DFT results

Within r2SCAN+rVV10, ordered Cs0.5Li0.5GaTeSe (No. 3) is found to have a B0 of 19 GPa.
Mg4InO4N (No. 87) was studied in HSE06 hybrid DFT, where its theoretical band-gap energy equals 3.84 eV.